crystal  symmetry  functional  DOS(EF) [per eV per atom]
Ni5Ga3Sn2  Cmcm  r²SCAN  0.39
Sr2NiAgAs4  Amm2, #38  r²SCAN  0.46
Ca2In  Pnma  r²SCAN  0.65
ZrRh6Zn5  Cmmm, #65  r²SCAN  0.36